{"formula": "surface reaction cyclo[C(CH₃)(SiH₃)CHCHCHCH](ads) → cyclo[C(CH₃)(SiH₂)CHCHCHCH](ads) + H(ads) on ScSi(010) with Sc/Si termination (cell with c < a < b)", "xc": "optB88-vdW//rev-vdW-DF2", "remark": "not checked against measurements; the program warned about an electronic state", "reaction energy (each species adsorbed separately) [eV]": -0.16}
{"formula": "amorphous mixed oxide of indium, gallium and zinc in the atomic proportions 3:2:1", "case": "O atom (bonded to 2 In and 1 Ga; 2.87 Å from the defect) at an O vacancy holding two H (charge 0; as two H on metals; the missing O was bonded to 2 In, 1 Ga and 1 Zn; nearest metals Zn at 1.9 Å, Ga at 2.1 Å, In at 2.5 Å, In at 3.1 Å and In at 3.6 Å)", "xc": "r2SCAN", "remark": "not checked against measurements; a learned potential made the glass; with the core hole its sign may differ", "initial-state O 1s binding-energy shift (relative to its element's mean in the defect-free film) [eV]": -0.26, "initial-state O 1s binding-energy shift (relative to the same atom without the defect) [eV]": 0.09}
{"formula": "fcc Ir", "sg": "Fm-3m", "case": "interstitial C, in the lowest form on its migration path", "xc": "PBEsol", "remark": "this method missed its lab check", "isotropic principal value of the elastic dipole (positive if it expands the crystal) [eV]": 19.3}
{"formula": "a-Ta₂O₅ (4.7 OH/nm²)", "case": "reaction [C2H5O]* + Hf(NMe2)4 → NMe2* + [C2H5O]Hf(NMe2)3 (Hf(NMe2)4 = tetrakis(dimethylamido)hafnium) at a full inhibitor layer of ethanol (bound by EtOH + OH* → C2H5O* + H2O; 4.7 per nm²), 1.27 nm² cell", "xc": "HSE06-D3(BJ)//r2SCAN+rVV10", "remark": "not checked against measurements; one patch of a glass that a learned potential made; the slab has a lower form", "reaction energy (from the separated reactants to the separated products) [eV]": -0.23}
{"formula": "CoSi2", "sg": "Fm-3m", "case": "interstitial V", "xc": "r2SCAN + defect scattering theory", "remark": "not checked against measurements", "residual resistivity in the dilute limit [μΩ cm per at.%]": 10.5}
{"formula": "Rh(211) with adsorbed Rh(CO)₂", "xc": "RPBE//rev-vdW-DF2", "remark": "the same calculation in rev-vdW-DF2 missed its lab check", "formation energy (against Rh(s), CH4(g), H2O(g) and H2(g)) [eV]": 2.50}
{"formula": "amorphous Si3N4 with 4.3 NH2 and 4.3 NH per nm²", "case": "reaction N-H* + Ru(EtCp)(dmpd) → N-Ru(dmpd)* + EtCpH (Ru(EtCp)(dmpd) = (2,4-dimethylpentadienyl)(ethylcyclopentadienyl)ruthenium) at a full inhibitor layer of acetylacetone (enol) (bound by Hacac + NH2* → C5H7O2* + NH3; 3.4 per nm²), less one molecule per cell,, 1.16 nm² cell", "xc": "HSE06-D3(BJ)//r2SCAN+rVV10", "remark": "not checked against measurements; a spectator ligand has slipped on or left its metal; crowded by its periodic images; its edge-sharing tetrahedra may be unusually reactive; one patch of a glass that a learned potential made; the slab has a lower form", "activation barrier (from the adsorbed state) [eV]": 3.77}
{"formula": "aqueous cleavage of the Si-O bond of Si(OH)2F-OSi(OH)3 (a cluster model of SiO2) by water (helped by NH4⁺)", "case": "3 further explicit waters, etchant at 1 mol/L, associative path", "xc": "r2SCAN-D4/SMD//B3LYP-D4", "remark": "this method missed its lab check; the change with temperature is unreliable", "log10 of the Eyring rate per bond in s⁻¹ (80 °C, 1 mol/L of etchant)": 3.5}